DFT results

At the r2SCAN+rVV10 level, an unsupported 6-cation-layer (010) slab cleaved from ferroelectric o-ZrO2 (Pca21) (polar axis c, with 2 HCl taken up on each face per 27 Å² cell) (remark: not checked against measurements) shows a mean bond distance for surface chlorine with 1 nearest-neighbour cation of 2.41 Å, an average net Bader charge of Cl with 1 cation neighbor at the surface of -0.63 e, an avg. bond length of surface O (CN = 4) of 2.19 Å, a mean net Bader charge of surface O coordinated to 4 metal atoms of -1.34 e, a mean d(M–OH) for surface OH bonded to 2 cations of 2.18 Å and an average q_Bader of surface OH bound to 2 cations of -0.68 e.

According to r2SCAN+rVV10, an unsupported 8-cation-layer (011) slab cleaved from ferroelectric o-HfO2 (Pca21) (polar axis c, with 1 HCl taken up on each face per 37 Å² cell) (remark: not checked against measurements; it may have no barrier to the lower form; only metastable) has a mean bond length of Cl bound to 1 cation (at the polarization's negative face) of 2.37 Å, a mean Bader charge of Cl bound to 1 cation (at the polarization's negative face) of -0.64 e, a mean d(M–O_2c) at the P⁻ surface of 2.01 Å, a mean QTAIM charge of O coordinated by 2 cations at the negative-polarization surface of -1.26 e, a mean d(M–O_3c) at the P⁻ surface of 2.08 Å and a mean QTAIM charge of O coordinated by 3 cations at the negative-polarization surface of -1.29 e.